Crystal	Symmetry	System	Method	Remark	Result
K2MnGeF6(10-10) surface	R-3	7.0 Å film	HSE12	-	E_vac − E_CBM 0.93 eV
HfTiS4	C2/m	-	LDA	doubtful: it includes the strain energy of another functional's geometry	formation energy -1.56 eV/atom
In5AlP5As	Pm	neutral Al-on-In antisite defect (AlIn) (site 5 of 5), 24-atom cell	revM11	-	calculated largest energy gap near the Fermi level 5.883 eV; calculated energy gap between occupied and unoccupied states 5.883 eV
Pt5Pd3	R-3m	Ni incorporated on the Pd sublattice (NiPd), 1 in 12	r2SCAN	doubtful	energy of substitution -0.38 eV